Simulation summary

1. amorphous In-Ga-O with In:Ga = 1:5, O atom (bonded to 3 Ga; 2.87 Å from the defect) at an O vacancy holding one H (charge +1; as H on metal; the missing O was bonded to 3 Ga; nearest metals Ga at 1.9 Å, Ga at 2.1 Å, Ga at 2.4 Å, Ga at 3.4 Å and Ga at 3.6 Å): HSE06 on r²SCAN geometries (remark: such values missed their lab check; a learned potential made the glass; includes a lasting rearrangement of the glass) oxygen-17 quadrupolar coupling C_Q 3.81 MHz
2. amorphous Ga-Zn-O with Ga:Zn = 2:1, O atom (bonded to 2 Ga and 1 Zn; 3.08 Å from the defect) at an O vacancy (charge +2; the missing O was bonded to 3 Ga; nearest metals Ga at 2.0 Å, Ga at 2.5 Å, Ga at 3.1 Å, Ga at 3.5 Å and Ga at 3.5 Å): r2SCAN (remark: such values missed their lab check; a learned potential made the glass) oxygen-17 quadrupolar coupling C_Q 6.03 MHz, asymmetry ηQ of the quadrupole coupling tensor 0.29
3. amorphous In-Ga-O with In:Ga = 1:2, O atom (bonded to 2 In and 2 Ga at 1.92 to 2.29 Å), defect-free, quenched sample 7: LAK on r²SCAN geometries (remark: such values missed their lab check; a learned potential made the glass) oxygen-17 quadrupolar coupling C_Q 1.39 MHz